Task: estimate the r2SCAN+rVV10 result for CsSiTe3 in Cc, monoclinic.
Answer: elastic constant C44 7.9 GPa, elastic constant C55 3.8 GPa, elastic constant C66 10.5 GPa, elastic constant C15 0.2 GPa, elastic constant C25 -0.3 GPa and elastic constant C35 -3.8 GPa

Task: estimate the r2SCAN+U result for double perovskite La2NiPtO6.
Answer: elastic constant C44 70.9 GPa, elastic constant C55 57.8 GPa, elastic constant C66 80.0 GPa, elastic constant C15 7.1 GPa, elastic constant C25 4.8 GPa and elastic constant C35 -8.0 GPa

Task: estimate the r2SCAN+U result for Zn2CrSbO6 in P2_1/m, monoclinic.
Answer: elastic constant C44 75.5 GPa, elastic constant C55 102 GPa, elastic constant C66 97.6 GPa, elastic constant C15 6.3 GPa, elastic constant C25 0.1 GPa and elastic constant C35 -4.7 GPa

Q: What does r2SCAN give for Y2In2Al in C2/m, monoclinic?
A: The elastic constant C46 is -2.0 GPa.

Task: estimate the r2SCAN result for Cu6AuZn5 in Immm, orthorhombic.
Answer: elastic constant C11 200 GPa, elastic constant C12 138 GPa, elastic constant C13 83.1 GPa, elastic constant C22 143 GPa, elastic constant C23 136 GPa and elastic constant C33 199 GPa

Q: What does r2SCAN+U+rVV10 give for Mn3F8 in Cc, monoclinic?
A: The elastic constant C11 is 76.8 GPa, the elastic constant C12 is 27.3 GPa, the elastic constant C13 is 22.6 GPa, the elastic constant C22 is 112 GPa, the elastic constant C23 is 19.0 GPa and the elastic constant C33 is 20.9 GPa.

Q: What does r2SCAN give for Pt5Ge in C2/m, monoclinic?
A: The elastic constant C11 is 339 GPa, the elastic constant C12 is 199 GPa, the elastic constant C13 is 195 GPa, the elastic constant C22 is 296 GPa, the elastic constant C23 is 223 GPa and the elastic constant C33 is 267 GPa.

Q: What does r2SCAN give for Ba2ZnGa2 in Immm, orthorhombic?
A: The elastic constant C44 is 13.8 GPa, the elastic constant C55 is 0.9 GPa and the elastic constant C66 is 24.1 GPa.

Q: What does r2SCAN give for Sr3MgAu3 in C2/m, monoclinic?
A: The elastic constant C44 is 20.2 GPa, the elastic constant C55 is 21.1 GPa, the elastic constant C66 is 22.5 GPa, the elastic constant C15 is -2.2 GPa, the elastic constant C25 is 0.4 GPa and the elastic constant C35 is -2.0 GPa.

Q: What does r2SCAN+U give for BaCo2O4 in Pmmn, orthorhombic?
A: The elastic constant C44 is 37.0 GPa, the elastic constant C55 is 103 GPa and the elastic constant C66 is 14.9 GPa.

Task: estimate the r2SCAN+rVV10 result for SrCaMgAsP in Cmc2_1, orthorhombic.
Answer: elastic constant C11 114 GPa, elastic constant C12 35.4 GPa, elastic constant C13 29.0 GPa, elastic constant C22 89.8 GPa, elastic constant C23 33.4 GPa and elastic constant C33 54.9 GPa

Task: estimate the r2SCAN result for Sr2GdCu2GaO7 in Ima2, orthorhombic.
Answer: elastic constant C11 186 GPa, elastic constant C12 78.0 GPa, elastic constant C13 72.0 GPa, elastic constant C22 233 GPa, elastic constant C23 87.0 GPa and elastic constant C33 258 GPa

Task: estimate the r2SCAN result for aragonite CaCO3 in Pnma, orthorhombic.
Answer: elastic constant C11 110 GPa, elastic constant C12 31.6 GPa, elastic constant C13 51.1 GPa, elastic constant C22 189 GPa, elastic constant C23 65.1 GPa and elastic constant C33 120 GPa

Q: What does r2SCAN give for Mg8CuGa2 in C2/m, monoclinic?
A: The elastic constant C46 is -1.0 GPa.

Q: What does r2SCAN give for Ca2CuGeSi2 in Fmmm, orthorhombic?
A: The elastic constant C11 is 195 GPa, the elastic constant C12 is 20.0 GPa, the elastic constant C13 is 44.8 GPa, the elastic constant C22 is 106 GPa, the elastic constant C23 is 18.5 GPa and the elastic constant C33 is 199 GPa.

Task: estimate the r2SCAN result for AuScS2 in R-3m, rhombohedral.
Answer: elastic constant C11 84.9 GPa, elastic constant C12 34.1 GPa, elastic constant C13 60.3 GPa, elastic constant C33 261 GPa, elastic constant C44 6.1 GPa and elastic constant C14 2.9 GPa

Task: estimate the r2SCAN+rVV10 result for C12H6O2Br4 in C2, monoclinic.
Answer: elastic constant C44 7.4 GPa, elastic constant C55 11.0 GPa, elastic constant C66 2.6 GPa, elastic constant C15 -0.3 GPa, elastic constant C25 0.5 GPa and elastic constant C35 0.1 GPa

Q: What does r2SCAN+U give for CaFeF5 in P2_1/c, monoclinic?
A: The elastic constant C46 is 11.0 GPa.

Task: estimate the r2SCAN+rVV10 result for Ag(C6H6N4)(PF6) in P-1, triclinic.
Answer: elastic constant C11 63.0 GPa, elastic constant C12 46.9 GPa, elastic constant C13 14.4 GPa, elastic constant C22 48.6 GPa, elastic constant C23 19.7 GPa and elastic constant C33 33.2 GPa

Task: estimate the r2SCAN+rVV10 result for Ba2Al2Bi3 in C2/m, monoclinic.
Answer: elastic constant C11 55.0 GPa, elastic constant C12 13.5 GPa, elastic constant C13 15.2 GPa, elastic constant C22 48.1 GPa, elastic constant C23 34.5 GPa and elastic constant C33 51.0 GPa

Task: estimate the r2SCAN result for HfZr2NiPd3As4 in Pm.
Answer: elastic constant C44 59.4 GPa, elastic constant C55 51.3 GPa, elastic constant C66 75.5 GPa, elastic constant C15 -0.2 GPa, elastic constant C25 -1.8 GPa and elastic constant C35 -7.4 GPa

Task: estimate the r2SCAN result for Zr8O3N in C2/m, monoclinic.
Answer: elastic constant C46 -31.3 GPa

Q: What does r2SCAN give for Mg2Zn3 in Cmce?
A: The elastic constant C11 is 132 GPa, the elastic constant C12 is 31.3 GPa, the elastic constant C13 is 39.0 GPa, the elastic constant C22 is 99.1 GPa, the elastic constant C23 is 47.1 GPa and the elastic constant C33 is 110 GPa.

Task: estimate the r2SCAN result for La3Rh7Pd2 in R-3m, rhombohedral.
Answer: elastic constant C11 230 GPa, elastic constant C12 138 GPa, elastic constant C13 102 GPa, elastic constant C33 245 GPa, elastic constant C44 42.4 GPa and elastic constant C14 14.8 GPa

Task: estimate the r2SCAN result for SrLa2IrO6 in P2_1/c, monoclinic.
Answer: elastic constant C11 198 GPa, elastic constant C12 138 GPa, elastic constant C13 100 GPa, elastic constant C22 208 GPa, elastic constant C23 92.3 GPa and elastic constant C33 180 GPa

Task: estimate the r2SCAN result for ScZr5Al2 in Pbam, orthorhombic.
Answer: elastic constant C44 66.6 GPa, elastic constant C55 67.4 GPa and elastic constant C66 34.8 GPa

Task: estimate the r2SCAN+rVV10 result for C10H10BaO8S2 in C2/c, monoclinic.
Answer: elastic constant C44 23.1 GPa, elastic constant C55 13.8 GPa, elastic constant C66 11.5 GPa, elastic constant C15 11.5 GPa, elastic constant C25 3.9 GPa and elastic constant C35 -0.5 GPa

Task: estimate the r2SCAN+rVV10 result for Nb2MoSe6 in C2/m, monoclinic.
Answer: elastic constant C44 32.1 GPa, elastic constant C55 31.8 GPa, elastic constant C66 23.5 GPa, elastic constant C15 14.4 GPa, elastic constant C25 1.6 GPa and elastic constant C35 25.2 GPa

Task: estimate the r2SCAN result for La2MgNi2Al3 in Cm, monoclinic.
Answer: elastic constant C46 -3.3 GPa

Task: estimate the r2SCAN result for AgCuSbO4 in Imma, orthorhombic (remark: elastically unstable).
Answer: elastic constant C11 139 GPa, elastic constant C12 59.8 GPa, elastic constant C13 105 GPa, elastic constant C22 301 GPa, elastic constant C23 104 GPa and elastic constant C33 170 GPa

Q: What does r2SCAN give for BaPd2Ga in Pmmn, orthorhombic?
A: The elastic constant C11 is 118 GPa, the elastic constant C12 is 37.2 GPa, the elastic constant C13 is 35.3 GPa, the elastic constant C22 is 84.1 GPa, the elastic constant C23 is 44.2 GPa and the elastic constant C33 is 74.3 GPa.

Q: What does r2SCAN give for Rb2KPuO5 in Immm, orthorhombic?
A: The elastic constant C44 is 16.9 GPa, the elastic constant C55 is 11.2 GPa and the elastic constant C66 is 2.2 GPa.